{"compound": "AgPd2Sn", "space_group": "P4/mmm", "method": "rSCAN", "remark": "doubtful: it includes the strain energy of another functional's geometry", "mixing enthalpy with respect to Pm-3m Pd3Sn and Pm-3m Ag3Sn [meV per atom]": -13.24}
{"compound": "Ag-Pd-Sn compound Ag5PdSn2", "space_group": "I4/mmm", "method": "WC", "remark": "doubtful: it includes the strain energy of another functional's geometry", "mixing enthalpy with respect to Pm-3m Pd3Sn and Pm-3m Ag3Sn [meV per atom]": 6.204}